Computed values

r2SCAN predicts that the Al-B pair (Al on Mo's site and interstitial B) in Mo in Im-3m (108-site supercell, 3.51 Å apart, sharing 2 host neighbours, B beside 6 Mo) has a relaxation volume difference ΔΩ_rel (pair minus sum of isolated defects) of 0.0 Å3, a maximum host-atom displacement of 0.42 Å, a QTAIM atomic charge q(Al) of 1.03 e, a d_min(Al-Mo) of 2.76 Å, a distance of the aluminum atom from its nominal lattice position of 0.01 Å and a QTAIM atomic charge q(B) of -1.00 e.

r2SCAN predicts that the Ni_Cu–F_Cu defect pair in Cu in Fm3̄m, cubic (cell with 108 lattice sites, actual separation 2.07 Å, nominal site separation 2.53 Å, 4 mutual host neighbours) has a relaxation volume difference ΔΩ_rel (pair minus sum of isolated defects) of 0.5 Å3, a maximum host-atom displacement of 0.06 Å, a QTAIM atomic charge q(Ni) of 0.10 e, a d_min(Ni-Cu) of 2.47 Å, a distance of the nickel atom from its nominal lattice position of 0.03 Å and a QTAIM atomic charge q(F) of -0.74 e.